Relaxed structures from a DFT study of interstitial H near the interface of amorphous Al2O3 on amorphous SiO2

They can include metastable forms and reference structures, such as a clean host or a free molecule. Learned potentials proposed many of the starting structures, and made any amorphous part.

A periodic cell (Al52HO148Si35, net moment 1 μB), relaxed in r2SCAN:
236
Lattice="11 0 0 0 11 0 0 0 24.3453" pbc="T T T"
Al 5.339 0.992 0.145
Al 2.502 2.906 0.122
Al 2.389 8.439 0.057
O 2.848 6.346 0.18
Si 7.147 7.44 0.242
O 1.043 1.952 0.348
Si 8.893 5.162 0.405
O 4.202 8.692 0.351
O 4.079 2.171 0.511
Al 5.98 4.838 0.579
O 2.42 10.302 0.598
Al 0.909 0.211 0.753
Al 10.509 2.811 0.826
O 9.418 1.545 1.145
O 7.633 4.361 1.112
O 6.08 6.564 1.156
Al 9.858 7.767 1.267
O 8.104 8.329 1.252
O 9.544 6.039 1.639
Al 3.858 9.976 1.647
O 5.142 0.176 1.737
O 2.619 3.72 1.722
O 1.865 8.019 1.704
Al 2.367 6.326 1.916
O 5.418 4.139 2.072
Al 4.149 2.982 2.192
O 10.904 3.549 2.377
Al 8.486 1.299 2.546
O 0.62 10.86 2.49
O 10.522 8.533 2.637
Al 7.404 9.119 2.834
O 7.489 10.86 2.782
O 1.178 5.537 2.931
Al 5.434 6.8 2.892
O 5.782 8.496 2.911
Al 1.258 9.187 2.93
Al 7.112 4.13 2.997
Al 10.311 5.152 2.995
O 7.058 2.293 3.076
O 3.696 6.44 3.125
Al 1.511 3.69 3.159
O 3.064 9.867 3.204
Al 5.913 0.868 3.268
O 4.413 1.981 3.61
O 8.745 4.388 3.671
Al 0.292 0.898 3.881
O 9.586 1.419 3.932
O 1.633 2.014 3.871
O 6.363 5.648 3.913
O 8.365 8.419 4.1
O 2.841 4.043 4.323
O 10.132 6.286 4.311
Al 10.195 8.014 4.374
O 0.968 8.587 4.58
Al 3.047 5.73 4.706
Al 3.846 10.283 4.72
O 5.534 10.839 4.696
Al 3.156 2.346 4.963
Al 9.086 5.217 5.332
Al 9.409 2.424 5.387
O 10.874 3.368 5.417
O 0.192 10.96 5.418
O 2.981 0.575 5.581
O 3.556 8.811 5.656
O 4.399 5.705 5.787
Al 6.195 5.975 5.765
Al 7.852 8.246 5.813
O 1.921 6.474 5.904
O 8.33 3.664 6.031
O 7.962 6.42 5.989
Al 1.881 8.268 6.056
O 7.931 10.069 6.128
O 6.071 7.761 6.229
O 9.792 8.37 6.201
Al 6.457 0.054 6.263
Al 9.662 10.461 6.415
Al 1.551 0.231 6.538
O 6.484 1.698 6.636
O 9.443 1.276 6.712
O 3.49 3.009 6.668
O 10.224 5.509 6.712
Al 10.995 4.008 7.028
O 6.096 4.627 7.03
Al 4.679 8.542 6.973
Al 7.09 3.188 7.16
Al 4.34 4.567 7.252
O 1.625 9.643 7.293
O 5.54 10.045 7.325
O 1.217 1.551 7.65
Al 9.767 6.915 7.63
O 1.548 4.364 7.705
Al 1.903 6.131 7.719
Al 2.463 2.887 8.209
O 10.088 10.525 8.158
Al 10.461 1.364 8.277
O 3.59 5.88 8.325
O 10.111 3.161 8.362
O 0.361 6.888 8.511
O 8.726 8.133 8.537
O 4.006 8.82 8.65
O 8.649 5.7 8.765
Al 2.303 9.222 8.892
O 7.329 3.292 8.978
O 4.252 3.615 8.998
Al 5.692 9.626 9.068
Al 8.911 9.742 9.189
Al 8.948 4.056 9.349
O 7.307 10.438 9.278
Al 7.721 7.013 9.433
O 6.21 7.931 9.686
O 1.927 2.737 9.914
Al 5.813 3.602 9.885
O 2.273 10.777 9.861
O 5.09 0.053 10.004
O 10.811 1.063 10.125
Al 3.721 5.323 10.098
Al 0.667 6.811 10.244
O 1.803 5.442 10.255
O 5.628 5.257 10.447
O 1.86 8.167 10.352
Al 6.758 0.597 10.586
Al 1.505 1.248 10.726
O 8.345 1.348 10.821
O 9.481 9.909 10.812
O 9.742 4.199 10.907
Al 3.693 10.7 10.93
O 4.008 6.844 11.139
Si 9.637 0.46 11.154
O 5.921 2.362 11.217
O 7.782 6.765 11.18
Al 5.844 6.944 11.236
O 10.351 7.268 11.239
Al 1.553 3.947 11.286
Si 2.917 7.938 11.634
O 3.349 4.093 11.719
O 3.68 9.293 11.902
O 2.971 0.904 11.98
O 6.564 10.633 12.061
O 0.926 2.365 12.154
Si 9.073 7.079 12.159
O 7.592 3.999 12.319
Si 9.179 4.308 12.416
O 0.899 4.915 12.632
O 10.148 0.644 12.684
Si 6.444 2.977 12.679
O 2.048 7.334 12.841
O 5.985 7.719 12.853
O 9.256 5.773 13.092
O 8.58 8.266 13.178
Si 10.788 2.014 13.282
Si 3.714 3.972 13.305
O 9.748 3.211 13.432
O 5.322 3.873 13.421
Si 6.236 0.243 13.46
Si 3.245 1.012 13.594
O 6.879 1.721 13.642
Si 1.648 5.935 13.594
Si 7.101 8.277 13.821
O 4.697 0.364 13.896
O 3.169 2.578 13.969
O 3.049 5.218 14.105
O 6.868 9.97 14.422
O 2.209 0.134 14.458
O 0.224 1.716 14.801
O 0.681 6.37 14.797
O 7.073 7.642 15.297
H 6.871 9.975 15.417
Si 1.121 0.621 15.562
O 0.26 10.395 16.132
Si 10.986 6.523 16.22
O 10.353 8.008 16.414
O 9.777 5.467 16.481
O 1.881 1.316 16.783
Si 6.878 7.823 16.889
O 7.093 9.496 17.118
Si 10.702 9.354 17.232
O 1.124 6.294 17.332
O 5.406 7.315 17.273
O 8.168 1.222 17.574
O 1.7 3.743 17.66
O 7.828 6.792 17.667
Si 8.864 5.552 17.823
O 3.182 8.298 17.896
O 8.188 4.057 18.003
O 9.424 9.967 17.997
Si 7.974 10.63 18.029
Si 1.881 2.214 18.105
Si 1.859 5.227 18.274
O 3.423 5.672 18.271
Si 4.199 7.103 18.308
O 0.707 9.016 18.431
Si 8.018 2.544 18.599
O 3.306 2.014 18.852
O 9.789 6.088 19.04
Si 2.204 8.996 18.974
O 0.752 1.682 19.166
O 6.529 2.277 19.212
O 2.667 10.506 19.188
O 7.248 10.737 19.473
O 1.131 5.195 19.73
O 9.065 2.41 19.845
O 4.701 7.274 19.848
Si 3.335 0.775 19.901
Si 6.34 0.937 20.133
O 4.837 0.402 20.22
Si 10.701 5.709 20.333
O 2.326 8.129 20.334
Si 0.793 1.372 20.78
O 9.71 4.676 21.077
Si 3.649 7.534 21.073
O 10.92 0.11 21.248
O 2.373 1.171 21.164
Si 9.6 3.102 21.235
O 0.115 2.614 21.547
O 0.042 6.769 21.462
O 6.687 1.297 21.628
O 3.348 6.198 21.906
O 4.318 8.635 22.038
O 9.963 8.942 22.106
O 8.613 2.759 22.454
Si 10.117 10.483 22.533
Si 0.057 7.865 22.641
O 8.663 0.145 22.755
Si 7.732 1.454 22.839
O 1.567 8.375 22.905
O 2.494 4.058 23.217
Si 3.411 5.37 23.295
Si 5.057 9.159 23.349
O 5.113 10.732 23.352
O 6.484 8.394 23.502
O 4.949 4.935 23.587
O 8.035 6.267 23.865
O 10.885 10.52 23.93
O 10.548 7.407 24.1
O 6.872 1.706 24.171
O 9.999 4.183 24.198

A periodic cell (Al52HO148Si35, charge -1), relaxed in r2SCAN:
236
Lattice="11 0 0 0 11 0 0 0 24.3453" pbc="T T T"
Al 2.385 8.426 0.041
Al 5.314 1.014 0.109
Al 2.468 2.928 0.134
O 2.863 6.366 0.195
Si 7.118 7.439 0.227
O 4.191 8.713 0.344
O 1.023 1.957 0.38
Si 8.909 5.196 0.415
O 4.029 2.16 0.506
Al 6.002 4.82 0.551
O 2.397 10.318 0.609
Al 0.891 0.219 0.787
Al 10.498 2.828 0.852
O 7.658 4.372 1.126
O 9.407 1.576 1.194
O 6.069 6.553 1.164
Al 9.851 7.803 1.22
O 8.082 8.342 1.227
Al 3.849 10.007 1.611
O 5.135 0.208 1.731
O 9.513 6.086 1.67
O 1.866 8.018 1.698
O 2.624 3.724 1.765
Al 2.375 6.331 1.925
O 5.435 4.109 2.046
Al 4.158 2.96 2.161
O 10.906 3.55 2.419
O 0.632 10.872 2.534
Al 8.497 1.28 2.586
O 10.515 8.546 2.61
Al 7.405 9.104 2.819
O 7.487 10.848 2.793
O 1.176 5.555 2.939
Al 5.427 6.784 2.894
O 5.791 8.476 2.938
Al 1.261 9.196 2.888
Al 7.129 4.122 2.977
Al 10.309 5.167 2.983
O 7.076 2.287 3.111
Al 1.508 3.701 3.194
O 3.681 6.444 3.178
O 3.077 9.867 3.184
Al 5.915 0.877 3.255
O 4.408 2.011 3.623
O 8.75 4.4 3.685
Al 0.32 0.887 3.936
O 1.656 2.008 3.891
O 6.356 5.62 3.91
O 9.594 1.355 3.982
O 8.376 8.384 4.078
O 10.172 6.269 4.337
Al 10.193 7.997 4.331
O 2.746 4.085 4.44
O 0.982 8.545 4.524
Al 3.863 10.279 4.691
O 5.541 10.843 4.679
Al 3.025 5.768 4.781
Al 3.151 2.346 4.98
Al 9.127 5.188 5.344
Al 9.411 2.363 5.428
O 10.882 3.295 5.423
O 0.245 10.897 5.462
O 2.989 0.532 5.596
O 3.557 8.797 5.625
Al 6.218 5.941 5.743
O 4.406 5.712 5.816
Al 7.883 8.214 5.792
O 7.998 6.387 6.001
Al 1.87 8.321 5.985
O 8.378 3.644 6.059
O 1.994 6.584 6.146
O 6.101 7.731 6.147
O 7.971 10.039 6.104
Al 6.5 0.03 6.223
O 9.834 8.348 6.179
Al 9.692 10.419 6.445
Al 1.597 0.145 6.59
O 6.556 1.668 6.61
O 3.535 2.956 6.674
O 10.297 5.471 6.727
O 9.487 1.224 6.755
Al 4.728 8.514 6.899
Al 10.997 3.925 7.026
O 6.106 4.595 7.006
Al 7.115 3.169 7.155
Al 4.346 4.544 7.26
O 5.597 9.991 7.26
O 1.687 9.511 7.359
Al 9.818 6.904 7.618
O 1.274 1.451 7.701
O 1.566 4.229 7.68
Al 1.851 5.94 7.88
Al 2.533 2.797 8.244
O 10.129 10.467 8.186
Al 10.516 1.305 8.34
O 3.567 5.869 8.335
O 10.141 3.105 8.371
O 0.458 6.967 8.465
O 8.759 8.113 8.515
O 3.992 8.741 8.528
O 8.717 5.691 8.748
O 7.372 3.297 8.953
O 4.27 3.599 8.958
Al 2.429 9.385 9.025
Al 5.709 9.602 9.004
Al 8.938 9.703 9.23
Al 8.995 4.044 9.34
O 7.325 10.383 9.32
Al 7.744 6.991 9.414
O 6.219 7.91 9.618
O 5.056 0.108 9.721
Al 5.841 3.638 9.833
O 1.94 2.72 9.93
O 2.433 10.859 9.971
Al 3.73 5.33 10.128
O 1.758 5.454 10.138
O 10.845 1.026 10.172
Al 0.673 6.878 10.251
O 1.892 8.208 10.31
O 5.624 5.283 10.385
Al 6.674 0.635 10.52
Al 1.594 1.237 10.822
O 9.529 9.86 10.838
O 8.307 1.219 10.909
O 9.823 4.162 10.873
O 5.924 2.385 11.092
O 7.78 6.733 11.142
O 4.001 6.862 11.114
Al 4.043 10.827 11.131
Si 9.664 0.408 11.205
Al 5.86 6.96 11.228
O 10.31 7.254 11.189
Al 1.524 3.954 11.261
Si 2.933 7.976 11.626
O 3.341 4.147 11.651
O 3.694 9.316 11.875
O 5.82 10.91 11.949
O 3.089 0.977 12.076
O 0.95 2.372 12.178
O 7.615 3.959 12.169
Si 9.048 7.067 12.164
Si 9.192 4.28 12.366
Si 6.469 2.939 12.583
O 0.935 4.96 12.587
O 10.212 0.613 12.709
O 1.993 7.379 12.773
O 6.002 7.744 12.784
O 9.271 5.732 13.042
Si 3.743 4.032 13.25
O 8.562 8.217 13.174
Si 10.801 2.008 13.31
O 5.347 3.858 13.296
O 9.729 3.18 13.38
Si 6.12 0.228 13.519
O 6.901 1.671 13.489
Si 1.678 5.973 13.57
Si 3.259 1.123 13.716
Si 7.057 8.361 13.841
O 3.134 2.714 13.985
O 3.136 5.331 13.995
O 6.888 9.975 14.119
O 4.679 0.527 14.182
O 2.163 0.242 14.479
O 0.194 1.779 14.839
O 0.761 6.334 14.814
O 6.961 7.64 15.267
Si 1.04 0.629 15.594
O 0.215 10.337 15.997
Si 0.035 6.494 16.237
O 10.395 7.957 16.373
O 9.887 5.388 16.489
H 6.947 0.121 16.62
O 1.732 1.266 16.881
Si 6.768 7.641 16.894
O 5.292 6.99 17.189
Si 10.601 9.363 17.151
O 1.153 6.295 17.375
O 7.729 6.487 17.482
O 6.949 9.049 17.571
O 1.576 3.715 17.712
O 9.252 9.921 17.732
O 8.535 1.28 17.77
Si 8.902 5.475 17.789
Si 7.745 10.627 17.768
O 3.146 8.239 17.885
O 8.37 3.992 18.084
Si 1.763 2.192 18.181
Si 1.795 5.188 18.338
Si 4.152 7.017 18.29
O 3.354 5.593 18.406
O 0.675 9.14 18.356
Si 8.178 2.506 18.698
O 3.209 2.024 18.888
Si 2.167 9.005 18.92
O 9.738 6.123 19.043
O 6.625 2.354 19.236
O 2.725 10.476 19.227
O 0.679 1.676 19.292
O 7.16 10.795 19.344
O 1.048 5.169 19.785
O 4.663 7.272 19.832
Si 3.319 0.788 19.935
Si 6.371 0.982 20.074
O 9.104 2.464 20.062
O 4.83 0.568 20.305
Si 10.631 5.757 20.336
O 2.266 8.135 20.304
Si 0.768 1.411 20.902
Si 3.6 7.551 21.023
O 2.353 1.152 21.221
O 9.71 4.766 21.223
Si 9.634 3.184 21.385
O 0.004 6.889 21.395
O 10.902 0.175 21.465
O 6.776 1.292 21.599
O 0.158 2.684 21.695
O 3.314 6.234 21.917
O 4.25 8.648 22.03
O 9.874 8.98 22.213
O 8.648 2.817 22.619
Si 0.008 7.894 22.631
Si 10.052 10.507 22.676
Si 7.716 1.514 22.857
O 1.509 8.415 22.928
O 8.625 0.188 22.953
O 2.474 4.093 23.252
Si 3.406 5.395 23.286
Si 5.032 9.159 23.311
O 5.113 10.73 23.355
O 6.444 8.368 23.48
O 4.941 4.945 23.586
O 8.01 6.26 23.869
O 10.527 7.333 24.078
O 10.796 10.438 24.104
O 6.798 1.806 24.163
O 10.059 4.242 24.266

A periodic cell (Al52HO148Si35, charge -1), relaxed in r2SCAN:
236
Lattice="11 0 0 0 11 0 0 0 24.3453" pbc="T T T"
Al 2.372 8.43 0.03
Al 5.358 1.011 0.063
Al 2.467 2.89 0.132
O 2.856 6.345 0.218
O 1 1.942 0.345
Si 7.119 7.444 0.257
O 4.168 8.739 0.286
Si 8.877 5.179 0.43
O 4.062 2.157 0.471
Al 5.965 4.834 0.583
O 2.354 10.323 0.591
Al 0.829 0.207 0.754
Al 10.479 2.809 0.833
O 7.617 4.369 1.139
O 9.417 1.529 1.19
O 6.05 6.562 1.177
Al 9.859 7.766 1.235
O 8.098 8.323 1.258
Al 3.821 10.034 1.574
O 5.141 0.204 1.691
O 9.503 6.055 1.679
O 1.875 8.033 1.698
O 2.607 3.653 1.769
Al 2.361 6.347 1.939
O 5.403 4.113 2.071
Al 4.156 2.929 2.15
O 10.89 3.537 2.401
O 0.6 10.87 2.516
Al 8.485 1.274 2.579
O 10.518 8.526 2.616
Al 7.406 9.097 2.83
O 7.478 10.841 2.792
O 1.163 5.54 2.927
Al 5.406 6.789 2.917
O 5.792 8.473 2.95
Al 1.253 9.203 2.887
Al 7.102 4.12 2.996
Al 10.293 5.143 2.998
O 7.056 2.278 3.091
Al 5.902 0.859 3.24
Al 1.495 3.688 3.189
O 3.659 6.454 3.198
O 3.07 9.892 3.164
O 4.385 1.984 3.615
O 8.728 4.39 3.694
Al 0.293 0.879 3.927
O 1.619 2.009 3.921
O 6.332 5.618 3.926
O 9.575 1.37 3.98
O 8.376 8.389 4.091
O 10.163 6.26 4.344
Al 10.187 7.992 4.344
O 2.734 4.086 4.435
O 0.974 8.552 4.527
Al 3.845 10.287 4.686
O 5.528 10.84 4.674
Al 2.995 5.77 4.801
Al 3.133 2.349 4.987
Al 9.382 2.391 5.418
O 10.827 3.368 5.412
Al 9.115 5.19 5.36
O 0.223 10.9 5.458
O 2.974 0.537 5.601
O 3.536 8.806 5.623
O 4.377 5.732 5.833
Al 6.196 5.949 5.759
Al 7.866 8.222 5.802
O 7.975 6.394 5.999
Al 1.85 8.331 5.995
O 8.337 3.656 6.066
O 7.952 10.051 6.104
Al 6.478 0.038 6.223
O 1.962 6.594 6.171
O 6.081 7.74 6.16
O 9.815 8.354 6.193
Al 9.671 10.436 6.446
Al 1.573 0.161 6.59
O 6.53 1.677 6.611
O 9.477 1.248 6.741
O 3.505 2.974 6.679
O 10.256 5.496 6.762
Al 4.702 8.524 6.905
Al 10.966 3.952 7.035
O 6.071 4.608 7.021
Al 7.078 3.179 7.164
Al 4.309 4.569 7.278
O 5.573 10.001 7.257
O 1.657 9.527 7.359
Al 9.778 6.932 7.643
O 1.242 1.476 7.693
O 1.536 4.254 7.683
Al 1.806 5.964 7.928
Al 2.503 2.822 8.25
O 10.094 10.493 8.19
Al 10.485 1.33 8.339
O 10.103 3.129 8.375
O 3.53 5.897 8.358
O 0.408 7.005 8.494
O 8.713 8.143 8.529
O 3.958 8.766 8.53
O 8.672 5.725 8.783
O 7.335 3.321 8.962
O 4.234 3.621 8.963
Al 2.392 9.405 9.029
Al 5.678 9.636 9.005
Al 8.897 9.738 9.234
O 7.29 10.43 9.311
Al 8.957 4.069 9.351
Al 7.707 7.03 9.455
O 5.019 0.151 9.695
O 6.184 7.957 9.651
Al 5.802 3.685 9.836
O 1.886 2.765 9.928
O 2.39 10.894 9.953
O 1.703 5.5 10.139
O 10.803 1.054 10.174
Al 3.689 5.379 10.156
Al 0.612 6.926 10.286
O 1.845 8.246 10.328
O 5.58 5.326 10.403
Al 6.633 0.685 10.509
Al 1.554 1.277 10.812
O 9.477 9.894 10.846
O 8.266 1.259 10.916
O 9.78 4.182 10.889
O 5.875 2.432 11.093
O 3.959 6.91 11.14
Al 4.003 10.87 11.101
Si 9.62 0.442 11.21
O 7.732 6.785 11.186
O 10.257 7.3 11.246
Al 1.462 3.999 11.265
Al 5.82 7.014 11.273
Si 2.887 8.024 11.647
O 3.275 4.202 11.665
O 3.639 9.373 11.877
O 5.769 10.957 11.926
O 3.069 1.052 12.02
O 0.904 2.409 12.181
O 7.564 3.997 12.18
Si 8.991 7.104 12.228
Si 9.143 4.305 12.381
Si 6.401 2.993 12.587
O 0.868 5.014 12.59
O 10.171 0.644 12.714
O 1.948 7.423 12.794
O 5.95 7.793 12.833
O 9.223 5.747 13.069
Si 10.76 2.037 13.315
O 5.277 3.914 13.297
Si 3.671 4.074 13.267
O 8.495 8.212 13.28
O 9.68 3.2 13.394
Si 6.058 0.272 13.497
O 6.821 1.724 13.494
Si 1.596 6.023 13.592
Si 3.203 1.151 13.662
Si 6.977 8.415 13.928
O 3.074 2.733 13.977
O 3.038 5.351 14.03
O 6.852 10.051 14.101
O 4.607 0.546 14.159
O 2.066 0.228 14.321
O 0.162 1.802 14.847
O 0.651 6.421 14.813
O 6.762 7.791 15.379
Si 1.05 0.634 15.526
O 0.197 10.405 16.056
Si 10.98 6.542 16.275
O 9.732 5.543 16.498
O 10.436 8.037 16.534
O 1.927 1.25 16.711
Si 6.668 7.923 17.043
O 7.517 9.615 16.979
O 5.491 6.562 17.183
O 1.128 6.154 17.334
Si 10.779 9.421 17.287
O 8.353 1.325 17.56
O 7.864 6.967 17.7
O 1.458 3.568 17.753
Si 8.783 5.669 17.828
O 3.312 7.915 17.798
O 8.169 4.142 17.985
H 5.792 8.677 17.972
Si 8.157 10.689 17.963
Si 1.806 2.045 18.095
Si 4.307 6.673 18.22
O 9.676 10.132 18.21
Si 1.785 5.057 18.303
O 3.369 5.326 18.327
O 0.984 9.108 18.302
Si 8.086 2.619 18.545
Si 2.474 8.851 18.794
O 3.223 1.925 18.869
O 3.172 10.295 18.918
O 0.715 1.298 19.066
O 6.586 2.341 19.137
O 9.73 6.036 19.116
O 7.347 10.831 19.409
Si 3.427 0.607 19.798
O 9.117 2.502 19.827
O 1.095 5.134 19.772
O 4.731 6.953 19.809
Si 6.438 1.006 20.056
O 4.923 0.544 20.301
O 2.455 8.124 20.255
Si 10.68 5.665 20.36
Si 0.78 1.12 20.691
O 2.331 0.724 21.023
Si 3.728 7.433 20.979
Si 9.768 3.026 21.213
O 9.819 4.617 21.247
O 0.316 2.53 21.337
O 10.755 0.071 21.355
O 0.065 6.775 21.442
O 6.839 1.435 21.544
O 3.308 6.21 21.947
O 4.421 8.553 21.947
O 9.871 8.848 22.208
O 8.954 2.507 22.52
Si 0.047 7.818 22.643
Si 9.984 10.393 22.616
Si 7.793 1.415 22.815
O 1.53 8.405 22.9
O 8.497 10.963 22.881
O 2.452 4.072 23.266
Si 3.39 5.371 23.308
Si 5.056 9.155 23.268
O 5.114 10.734 23.294
O 6.478 8.41 23.531
O 4.926 4.919 23.604
O 8.008 6.267 23.889
O 10.764 10.446 24.023
O 6.875 1.764 24.107
O 10.596 7.301 24.119
O 9.983 4.2 24.246

A periodic cell (Al52HO148Si35, charge -1), relaxed in r2SCAN:
236
Lattice="11 0 0 0 11 0 0 0 24.3453" pbc="T T T"
Al 2.389 8.464 0.022
Al 5.369 1.04 0.068
Al 2.485 2.922 0.108
O 2.878 6.387 0.19
Si 7.135 7.471 0.232
O 1.019 1.972 0.334
O 4.184 8.778 0.279
Si 8.915 5.227 0.414
O 4.068 2.178 0.46
Al 6.003 4.853 0.555
O 2.36 10.357 0.586
Al 0.835 0.24 0.762
Al 10.504 2.847 0.827
O 7.66 4.401 1.115
O 9.444 1.57 1.189
O 6.079 6.582 1.159
Al 9.874 7.826 1.206
O 8.107 8.364 1.229
Al 3.828 10.069 1.562
O 5.15 0.23 1.691
O 2.634 3.695 1.745
O 9.526 6.113 1.664
O 1.891 8.055 1.685
Al 2.387 6.37 1.915
O 5.439 4.127 2.041
Al 4.178 2.956 2.132
O 10.914 3.562 2.401
O 0.619 10.898 2.52
Al 8.503 1.294 2.567
O 10.534 8.561 2.6
Al 7.423 9.118 2.815
O 7.493 10.861 2.778
O 1.191 5.566 2.905
Al 5.439 6.803 2.897
O 5.815 8.487 2.944
Al 1.27 9.23 2.872
Al 7.133 4.136 2.97
Al 10.323 5.181 2.967
O 7.08 2.3 3.087
Al 5.923 0.883 3.232
Al 1.523 3.709 3.165
O 3.691 6.465 3.171
O 3.086 9.908 3.151
O 4.411 2.011 3.6
O 8.757 4.418 3.667
Al 0.312 0.91 3.927
O 1.655 2.023 3.883
O 6.359 5.627 3.908
O 9.584 1.367 3.975
O 8.396 8.393 4.068
O 10.191 6.275 4.328
Al 10.21 8.007 4.318
O 2.755 4.099 4.416
O 0.995 8.567 4.506
Al 3.868 10.296 4.667
O 5.548 10.855 4.661
Al 3.036 5.778 4.767
Al 3.15 2.357 4.962
Al 9.135 5.191 5.327
Al 9.396 2.36 5.429
O 10.871 3.283 5.424
O 0.24 10.912 5.45
O 2.99 0.541 5.58
O 3.564 8.809 5.596
Al 6.221 5.945 5.741
O 4.406 5.726 5.817
Al 7.89 8.219 5.777
O 8.366 3.651 6.045
O 8.007 6.393 5.992
Al 1.879 8.335 5.965
O 1.994 6.596 6.123
O 6.107 7.737 6.132
O 7.971 10.04 6.093
Al 6.5 0.034 6.209
O 9.843 8.353 6.168
Al 9.694 10.418 6.438
Al 1.596 0.156 6.575
O 6.554 1.673 6.596
O 3.523 2.968 6.656
O 10.301 5.469 6.712
O 9.475 1.221 6.754
Al 4.728 8.52 6.875
Al 10.983 3.917 7.024
O 6.099 4.601 7.004
Al 7.105 3.173 7.149
O 5.595 9.996 7.246
Al 4.337 4.546 7.255
O 1.685 9.517 7.338
Al 9.813 6.902 7.598
O 1.267 1.455 7.693
O 1.551 4.23 7.672
Al 1.834 5.942 7.844
Al 2.524 2.802 8.239
O 10.127 10.463 8.18
Al 10.508 1.302 8.336
O 3.537 5.851 8.335
O 10.124 3.101 8.369
O 0.451 6.965 8.449
O 8.761 8.108 8.503
O 3.98 8.736 8.501
O 8.711 5.682 8.726
O 4.251 3.574 8.946
O 7.349 3.292 8.951
Al 2.417 9.379 9.009
Al 5.705 9.59 8.987
Al 8.94 9.695 9.226
Al 8.972 4.037 9.334
O 7.32 10.359 9.323
Al 7.741 6.984 9.388
O 6.204 7.883 9.571
O 5.052 0.087 9.716
Al 5.812 3.612 9.838
O 1.918 2.731 9.922
O 2.422 10.857 9.95
Al 3.686 5.316 10.131
O 10.833 1.023 10.167
O 1.722 5.447 10.158
Al 0.649 6.877 10.237
O 1.863 8.21 10.299
O 5.58 5.255 10.384
Al 6.664 0.608 10.53
Al 1.587 1.24 10.804
O 9.533 9.852 10.833
O 8.293 1.201 10.912
O 9.771 4.145 10.878
O 5.901 2.358 11.099
O 7.751 6.706 11.113
O 3.966 6.864 11.08
Al 4.026 10.811 11.114
Si 9.658 0.4 11.204
Al 5.825 6.935 11.174
O 10.278 7.235 11.175
Al 1.489 3.955 11.273
Si 2.901 7.969 11.618
O 3.304 4.15 11.667
O 3.646 9.316 11.877
O 5.808 10.868 11.949
O 3.093 0.996 12.035
Si 9.011 7.045 12.144
O 0.93 2.368 12.168
O 7.569 3.933 12.203
Si 9.146 4.261 12.372
Si 6.426 2.903 12.603
O 0.888 4.947 12.613
O 10.201 0.608 12.71
O 5.943 7.736 12.714
O 1.967 7.358 12.764
O 9.228 5.718 13.035
O 8.503 8.195 13.147
Si 10.787 2.006 13.305
O 5.298 3.821 13.313
Si 3.695 4.019 13.269
O 9.702 3.166 13.382
Si 6.079 0.178 13.527
O 6.861 1.625 13.499
Si 1.623 5.973 13.59
Si 3.228 1.107 13.678
Si 6.988 8.302 13.8
O 3.085 2.69 13.984
O 3.074 5.31 14.026
O 6.803 9.902 14.149
O 4.634 0.5 14.167
O 2.102 0.203 14.371
O 0.197 1.797 14.834
O 0.687 6.388 14.817
O 6.873 7.446 15.16
Si 1.05 0.622 15.541
O 0.191 10.374 15.997
Si 10.998 6.553 16.265
O 9.77 5.539 16.542
O 10.414 8.032 16.494
Si 6.494 7.487 16.749
O 1.85 1.226 16.782
O 5.264 6.469 17.133
O 5.995 8.925 17.202
Si 10.691 9.445 17.24
H 6.628 9.757 17.164
O 1.128 6.208 17.356
O 7.75 6.88 17.571
O 8.588 1.625 17.661
O 1.456 3.606 17.717
Si 8.029 0.004 17.832
O 3.224 8.002 17.813
Si 8.81 5.723 17.851
O 9.47 10.119 17.995
Si 1.777 2.089 18.126
O 8.153 4.282 18.116
Si 1.707 5.077 18.333
Si 4.159 6.742 18.262
O 0.876 9.175 18.315
O 3.277 5.39 18.466
Si 8.136 2.774 18.683
Si 2.37 8.933 18.823
O 3.219 1.984 18.855
O 3.059 10.368 19.029
O 9.672 6.222 19.15
O 0.701 1.446 19.178
O 6.614 2.486 19.212
O 7.507 0.063 19.499
Si 3.438 0.704 19.834
O 0.953 5.108 19.765
O 4.72 7.077 19.779
O 9.127 2.675 19.984
Si 6.476 1.13 20.109
O 4.957 0.607 20.257
O 2.403 8.146 20.257
Si 10.615 5.778 20.385
Si 0.814 1.292 20.8
Si 3.707 7.506 20.974
O 2.385 0.925 21.093
O 9.772 4.785 21.35
Si 9.769 3.185 21.357
O 0.105 6.9 21.4
O 10.839 0.2 21.467
O 0.315 2.679 21.482
O 6.769 1.577 21.635
O 3.337 6.251 21.921
O 4.395 8.623 21.939
O 9.886 8.95 22.188
O 8.925 2.639 22.633
Si 0.058 7.916 22.624
Si 9.992 10.483 22.648
O 8.507 0.072 22.871
Si 7.779 1.514 22.862
O 1.546 8.483 22.896
O 2.485 4.109 23.247
Si 3.419 5.409 23.285
Si 5.068 9.193 23.259
O 5.148 10.769 23.292
O 6.477 8.417 23.497
O 4.955 4.96 23.583
O 8.033 6.3 23.867
O 10.597 7.362 24.083
O 10.726 10.458 24.086
O 6.887 1.808 24.189
O 10.058 4.271 24.263
